{"formula": "amorphous indium gallium zinc oxide with an atomic ratio of In:Ga:Zn = 2:1:3", "case": "Zn atom (bonded to 4 O at 1.97 to 2.11 Å), defect-free, melt-quenched sample 3", "xc": "HSE06 on r2SCAN geometries", "remark": "such values missed their lab check; a learned potential made the glass", "⁶⁷Zn C_Q [MHz]": 22.3}
{"formula": "amorphous ternary oxide containing gallium and zinc in a mole ratio of 1 to 2", "case": "Zn atom (bonded to 4 O; 3.68 Å from the defect) at an O vacancy (charge 0; the missing O was bonded to 2 Ga and 1 Zn; nearest metals Zn at 1.5 Å, Ga at 1.9 Å, Ga at 2.4 Å, Ga at 2.9 Å and Zn at 3.2 Å)", "xc": "LAK on r2SCAN geometries", "remark": "such values missed their lab check; a learned potential made the glass; includes a lasting rearrangement of the glass", "⁶⁷Zn C_Q [MHz]": 33.9}
{"formula": "amorphous ternary oxide containing gallium and zinc in a mole ratio of 1 to 1", "case": "Zn atom (bonded to 3 O; to 4 O without the defect; 3.84 Å from the defect) at an O vacancy holding two H (charge 0; as two H on metals; the missing O was bonded to 2 Ga and 1 Zn; nearest metals Ga at 1.7 Å, Ga at 2.9 Å, Ga at 3.1 Å, Zn at 3.6 Å and Ga at 3.7 Å)", "xc": "LAK on r2SCAN geometries", "remark": "such values missed their lab check; a learned potential made the glass; includes a lasting rearrangement of the glass", "⁶⁷Zn C_Q [MHz]": 47.5}
{"formula": "amorphous ternary oxide containing gallium and zinc in a mole ratio of 1 to 5", "case": "Zn atom (bonded to 4 O; 2.98 Å from the defect) at an O vacancy holding two H (charge +2; as one H on metal and a hydroxyl; the missing O was bonded to 2 Ga and 1 Zn; nearest metals Ga at 1.7 Å, Zn at 2.0 Å, Ga at 2.9 Å, Zn at 3.0 Å and Ga at 3.3 Å)", "xc": "HSE06 on r2SCAN geometries", "remark": "such values missed their lab check; a learned potential made the glass", "⁶⁷Zn C_Q [MHz]": 47.0}
{"formula": "amorphous indium gallium zinc oxide with an atomic ratio of In:Ga:Zn = 1:3:6", "case": "Zn atom (bonded to 4 O; 3.65 Å from the defect) at an O vacancy holding one H (charge +1; as H on metal; the missing O was bonded to 4 Zn; nearest metals Zn at 1.8 Å, Zn at 2.1 Å, Zn at 2.7 Å, Zn at 2.8 Å and Ga at 3.5 Å)", "xc": "DFT (r2SCAN)", "remark": "such values missed their lab check; a learned potential made the glass", "⁶⁷Zn C_Q [MHz]": 25.3, "EFG tensor asymmetry": 0.77}
{"formula": "amorphous ternary oxide containing indium and zinc in a mole ratio of 1 to 2", "case": "Zn atom (bonded to 5 O; to 4 O without the defect; 2.52 Å from the defect) at interstitial H (charge -1; as a hydroxyl; nearest metals Zn at 2.4 Å, Zn at 2.5 Å, In at 2.9 Å, Zn at 3.0 Å and In at 3.1 Å)", "xc": "LAK on r2SCAN geometries", "remark": "such values missed their lab check; a learned potential made the glass; it may ionize in a larger cell; metals trap two of the electrons, and in HSE06 such forms are almost never as stable as charge +1; includes a lasting rearrangement of the glass", "⁶⁷Zn C_Q [MHz]": 20.7}
{"formula": "amorphous indium gallium zinc oxide with an atomic ratio of In:Ga:Zn = 1:1:2", "case": "Zn atom (bonded to 4 O; 3.12 Å from the defect) at an O vacancy with one H 3.1 Å away (charge -1; as H on metal; the missing O was bonded to 1 In, 1 Ga and 2 Zn; the metals nearest to the vacant site are In at 1.7 Å, In at 2.1 Å, Zn at 2.2 Å, Ga at 2.7 Å and Zn at 3.2 Å)", "xc": "HSE06 on r2SCAN geometries", "remark": "such values missed their lab check; a learned potential made the glass; metals trap two of the electrons, and in HSE06 such forms are almost never as stable as charge +1; includes a lasting rearrangement of the glass", "⁶⁷Zn C_Q [MHz]": -16.6}
{"formula": "amorphous ternary oxide containing indium and zinc in a mole ratio of 1 to 5", "case": "Zn atom (bonded to 4 O; 2.72 Å from the defect) at an O vacancy (charge 0; the missing O was bonded to 2 In and 2 Zn; nearest metals In at 1.2 Å, Zn at 2.0 Å, In at 2.5 Å, Zn at 2.7 Å and Zn at 3.6 Å)", "xc": "DFT (r2SCAN)", "remark": "such values missed their lab check; a learned potential made the glass", "⁶⁷Zn C_Q [MHz]": -23.4, "EFG tensor asymmetry": 0.39}
{"formula": "amorphous-phase InGaZnO4", "case": "Zn atom (bonded to 5 O; 2.42 Å from the defect) at an O vacancy (charge +2; the missing O was bonded to 1 In, 1 Ga and 2 Zn; nearest metals Zn at 2.2 Å, Zn at 2.4 Å, Ga at 2.5 Å, In at 2.6 Å and Ga at 3.5 Å)", "xc": "HSE06 on r2SCAN geometries", "remark": "such values missed their lab check; a learned potential made the glass; the sign means little, as η is near 1", "⁶⁷Zn C_Q [MHz]": 12.3}
{"formula": "amorphous indium gallium zinc oxide with an atomic ratio of In:Ga:Zn = 1:2:1", "case": "Zn atom (bonded to 4 O; 3.53 Å from the defect) at an O vacancy holding one H (charge +1; as H on metal; the missing O was bonded to 1 In, 1 Ga and 1 Zn; nearest metals Ga at 1.8 Å, Zn at 2.3 Å, In at 2.6 Å, Ga at 3.2 Å and Zn at 3.3 Å)", "xc": "DFT (r2SCAN)", "remark": "such values missed their lab check; a learned potential made the glass", "⁶⁷Zn C_Q [MHz]": 23.3, "EFG tensor asymmetry": 0.22}
{"formula": "amorphous ternary oxide containing indium and zinc in a mole ratio of 1 to 3", "case": "Zn atom (bonded to 4 O; 3.71 Å from the defect) at an O vacancy holding one H (charge +1; as H on metal; the missing O was bonded to 1 In and 3 Zn; nearest metals Zn at 1.8 Å, In at 2.1 Å, Zn at 2.5 Å, Zn at 2.6 Å and Zn at 2.9 Å)", "xc": "LAK on r2SCAN geometries", "remark": "such values missed their lab check; a learned potential made the glass", "⁶⁷Zn C_Q [MHz]": 17.8}
{"formula": "amorphous In-Zn oxide (In:Zn = 5:1)", "case": "Zn atom (bonded to 4 O; 2.03 Å from the defect) at an O vacancy (charge +2; the missing O was bonded to 1 In and 2 Zn; nearest metals Zn at 2.0 Å, Zn at 2.1 Å, In at 2.3 Å, Zn at 3.2 Å and In at 3.6 Å)", "xc": "DFT (r2SCAN)", "remark": "such values missed their lab check; a learned potential made the glass", "⁶⁷Zn C_Q [MHz]": -27.6, "EFG tensor asymmetry": 0.53}
{"formula": "amorphous ternary oxide containing gallium and zinc in a mole ratio of 5 to 1", "case": "Zn atom (bonded to 4 O; 3.19 Å from the defect) at interstitial H (charge -1; as a hydroxyl; nearest metals Ga at 2.5 Å, Ga at 2.8 Å, Ga at 2.8 Å, Ga at 2.8 Å and Zn at 3.2 Å)", "xc": "LAK on r2SCAN geometries", "remark": "such values missed their lab check; a learned potential made the glass; metals trap two of the electrons", "⁶⁷Zn C_Q [MHz]": 14.3}
{"formula": "amorphous ternary oxide containing indium and zinc in a mole ratio of 2 to 1", "case": "Zn atom (bonded to 4 O at 1.89 to 2.17 Å), defect-free, melt-quenched sample 7", "xc": "HSE06 on r2SCAN geometries", "remark": "such values missed their lab check; a learned potential made the glass; the sign means little, as η is near 1", "⁶⁷Zn C_Q [MHz]": 28.3}
{"formula": "amorphous indium gallium zinc oxide with an atomic ratio of In:Ga:Zn = 5:1:6", "case": "Zn atom (bonded to 4 O at 1.91 to 2.04 Å), defect-free, melt-quenched sample 5", "xc": "HSE06 on r2SCAN geometries", "remark": "such values missed their lab check; a learned potential made the glass", "⁶⁷Zn C_Q [MHz]": 17.1}